DFT results

* aqueous [Hf(HPO4)(H2PO4)(OH)3(H2O)]²⁻, distorted octahedral, singlet, ligand bound by 2 phosphoryl O, protonated at phosphoryl O ×3; ligand, in any protonation state: phosphate: B3LYP-D4/C-PCM with no outer waters highest vibrational wavenumber in the harmonic approximation 3854 1/cm